{"formula": "IrSi (iridium monosilicide)", "sg": "No. 62", "case": "W_{Ir} center, element-rich limits at μi = μi(pure element) or where a vacancy formation energy reaches zero, other compounds neglected", "xc": "optB86b-vdW on r2SCAN geometries", "remark": "not checked against measurements", "W impurity formation energy in the Ir-rich limit, referenced to bulk W [eV]": 1.62, "W impurity formation energy in the Si-rich limit, referenced to bulk W [eV]": 0.33}
{"formula": "delafossite platinum cobalt oxide", "case": "no grain boundaries, completely diffuse surface scattering, orientation average", "xc": "RPBE + a Boltzmann size-effect model", "remark": "not checked against measurements; its bulk resistivity comes from a calculation that missed its lab check", "295 K resistivity of a square nanowire, 5 nm × 5 nm cross-section [uOhm cm]": 3020, "295 K resistivity of a square nanowire, 10 nm × 10 nm cross-section [uOhm cm]": 1770, "295 K resistivity of a square nanowire, 20 nm × 20 nm cross-section [uOhm cm]": 1100, "295 K resistivity of a square nanowire, 50 nm × 50 nm cross-section [uOhm cm]": 677}
{"formula": "monoclinic hafnium dioxide", "case": "(Zr_{Hf}–La_{Hf}) defect complex, overall spin moment 2 μB when the defect charge is +1, 1 μB when it is 0", "xc": "DD-r2SCAN", "remark": "such values missed their lab check", "effective phonon frequency ħΩ for charge state +1 in the +1/0 configuration coordinate diagram [meV]": 35, "reorganisation energy λ for q = 0, starting at the q = +1 equilibrium geometry [eV]": 1.49, "HR factor, q = 0, starting at the q = +1 geometry": 37, "effective phonon frequency ħΩ for charge state 0 in the +1/0 configuration coordinate diagram [meV]": 36, "photoluminescence linewidth at 0 K for recombination of a conduction-band electron with the defect in charge state +1 [eV]": 0.66}
{"formula": "Ge dangling bond (backed by two Si and one Ge) with added NH2 near the interface of SiO2 on relaxed Si0.25Ge0.75(001)", "case": "1.4 Å deep in Si0.25Ge0.75, measured from interface 1", "xc": "DFT-HSE06", "remark": "one site in one model; the site was built around H, so may be tight; a lower structure may be missing; the passivant also bonds to other atoms; its depth differs with its charge; not checked against measurements", "binding energy of NH2 at the defect relative to a free NH2 radical (positive if bound), same charge 0 before and after [eV]": 2.70, "binding energy (positive if bound) relative to a free NH2 radical, Fermi level at the VBM of Si0.25Ge0.75 [eV]": 2.70, "E_bind (gas-phase NH2 radical reference, >0 = bound), EF at midgap of Si0.25Ge0.75 [eV]": 2.70, "energy released on binding a free NH2 radical, EF at the CBM of Si0.25Ge0.75 [eV]": 2.38}
{"formula": "TiSi (titanium monosilicide)", "sg": "No. 62", "case": "random distribution of silicon vacancies, 24% Si-site defects, equivalent to 12.0 in every 100 lattice sites, spins initialized ferromagnetically", "xc": "DFT-PBEsol", "remark": "the lattice partly rebuilt itself on relaxing; a cell changed shape, which a film might not allow; not fully relaxed; relaxed without spin", "crystallographic density Dx [g cm⁻³]": 4.18, "ΔV/V0 vs. the defect-free crystal with equal site count (uncertainty ≥ 0.5 percentage points) [%]": -5.4}
{"formula": "GaAs (gallium monoarsenide)", "case": "(V_{Ga}–Si_{Ga}) defect complex, charge 0, Cs symmetry, local vibrational mode: the 2nd highest of 3", "xc": "PBEsol at r2SCAN's lattice", "remark": "the ground state's spin is unsure", "harmonic wavenumber for a supercell of 64 lattice sites with single-k-point sampling [cm-1]": 355}
{"formula": "bare WC(0001), ending in W", "case": "ordered monolayer of the phosphonic acid C18H39O3P (R-PO(OH)2 → RPO3H* + ½ H2, R = octadecyl), coverage 3.42 molecules nm⁻², 1 per surface cell", "xc": "rev-vdW-DF2", "remark": "this kind of calculation missed its lab check", "film thickness from the topmost atom of the uncoated substrate to the topmost atom of the monolayer, ignoring hydrogen [Å]": 17.3}
{"formula": "AlF3 (aluminum trifluoride)", "case": "fluorine recoil atom, α-AlF3, recoil atom with 2 Al neighbours, 176 atoms, 0 K, launched along [0.76 0.24 -1 0.91] at 28° to the nearest bonded neighbour, passing 0.7 Å from the F atom 5.0 Å along the track, one 46.9 eV trajectory", "xc": "HSE06 on r2SCAN geometries", "remark": "not checked against measurements", "stored energy E_stored of the displacement damage after structural relaxation [eV]": 5.56}
{"formula": "GaN (gallium mononitride)", "case": "(Fe_{Ga}–As_{N}) defect complex, charge 0, spin 5/2, about C3v symmetry, nucleus: Fe with 3 N at 1.95 Å and 1 As at 2.30 Å, part of the defect and with the most spin", "xc": "PBEsol on HSE06 geometries", "remark": "transition-metal guests' couplings missed their lab check; the orbital term is left out, and may be large", "isotropic ⁵⁷Fe hyperfine coupling constant A_iso [MHz]": -8.37, "anisotropic ⁵⁷Fe hyperfine coupling constant b (A∥ = a + 2b) [MHz]": -0.50}
{"formula": "4H-carborundum", "case": "(Ti_{Si}–P_{C}) defect complex, 4H polytype, +1 charge state, at the C site with 4 Si neighbors at 1.89 Å and the Si site with 4 C neighbors at 1.88–1.89 Å", "xc": "DFT-r2SCAN", "3-atom average of the C net atomic charge (Bader) at 2.3 Å from the defect center [e]": -2.48, "3-atom average of the Si net atomic charge (Bader) at 2.9 Å from the defect center [e]": 2.65, "4-atom average of the C net atomic charge (Bader) at 3.4 Å from the defect center [e]": -2.73, "q_Bader(C) for one atom 3.5 Å from the defect center [e]": -2.64, "3-atom average of the Si net atomic charge (Bader) at 3.6 Å from the defect center [e]": 2.70, "2-atom average of the C net atomic charge (Bader) at 4.3 Å from the defect center [e]": -2.72}
{"formula": "protolytic cleavage of a ligand from WBr5 by (CH3)2NNH2 yielding W(CH3N(CH3)NH)Br4 and HBr in the gas phase", "xc": "ωB97X-D3(BJ)", "R_W–Br (reacting bond in reactant 1) [Å]": 2.39, "Mayer bond order in reactant 1 of the W–Br bond involved in the reaction": 1.20, "net charge on the W atom in reactant 1 by Hirshfeld partitioning [e]": 0.39, "R_H–N (reacting bond in reactant 2) [Å]": 1.01, "H-N Mayer BO (reacting bond, reactant 2)": 0.99}
{"formula": "amorphous In-Ga oxide (In:Ga = 1:2)", "case": "O atom (bonded to 1 In and 2 Ga; 2.90 Å from the defect) at interstitial H (charge +1; as a hydroxyl; nearest metals Ga at 2.3 Å, In at 2.6 Å, In at 2.6 Å, Ga at 2.7 Å and Ga at 2.7 Å)", "xc": "HSE06 on r2SCAN geometries", "remark": "such values missed their lab check; a learned potential made the glass", "¹⁷O NMR quadrupolar coupling parameter C_Q [MHz]": 5.59}
{"formula": "a-In-Zn-O (cation ratio In:Zn = 1:5)", "case": "O atom (bonded to 4 Zn at 1.92 to 2.11 Å) (the lower in coupling of 2 such), pristine structure from quench run 6", "xc": "HSE06 on r2SCAN geometries", "remark": "such values missed their lab check; a learned potential made the glass; the sign means little, as η is near 1", "¹⁷O NMR quadrupolar coupling parameter C_Q [MHz]": 2.44}
{"formula": "aqueous cleavage of the Si-Ge bond of SiH-Ge at a corner of a ten-atom cage cut from silicon and capped with H, as on a (111) face, with Si elsewhere (a cluster model of SiGe) by F⁻", "case": "3 additional explicit H₂O, etchant at 1 mol L⁻¹, associative reaction path", "xc": "ωB97M-V/SMD//B3LYP-D4", "remark": "this method missed its lab check", "Gibbs free energy of association of the separated reactants into the reactant complex at 25 °C [kJ/mol]": 31.0, "first transition-state free energy referenced to the reactants at infinite separation (silicon–fluorine bond formation, 25 °C) [kJ/mol]": 53.3, "relative free energy ΔG of the adduct IM1 at 25 °C (separated reactants taken as zero) [kJ/mol]": 42.2, "ΔG(IM2) relative to isolated reactants (bond cleaved, new group on central atom, T = 25 °C) [kJ/mol]": 64.9, "Gibbs free energy of intermediate 3 (bond cleaved, new group on the central atom) relative to the separated reactants at 25 °C [kJ/mol]": 76.0, "TS4 Gibbs energy ΔG referenced to the separate reactants at 25 °C (transfer of hydrogen) [kJ/mol]": 91.8}
{"formula": "B adatom on bare ZrN(100)", "xc": "transition-state theory on rev-vdW-DF2 with r2SCAN+rVV10's prefactor", "remark": "the same calculation in r2SCAN+rVV10 missed its lab check on barriers; the program warned about an electronic state", "hopping rate per path in the easiest direction at 25 °C [s⁻¹]": 4.9e-24, "hopping rate per path in the easiest direction at 100 °C [s⁻¹]": 9.7e-17, "hopping rate per path in the easiest direction at 250 °C [s⁻¹]": 2e-08, "hopping rate per path in the easiest direction at 400 °C [s⁻¹]": 0.00085}
{"formula": "silicon–oxygen bond rupture by HF together with a second HF in water for the Si(CH3)2(OH)–OSiH3 cluster representing a low-k organosilicate", "case": "3 extra explicit H2O, [preassociated etchant] = 1 M, associative mechanism", "xc": "ωB97M-V/SMD//B3LYP-D4", "remark": "this method missed its lab check; the change with temperature is unreliable", "activation free energy at 80 °C (largest rise from the reactants or any earlier minimum) [kJ/mol]": 84.5, "base-10 logarithm of the per-bond Eyring rate in s⁻¹ at 80 °C and a pre-associated etchant concentration of 1 mol L⁻¹": 0.4}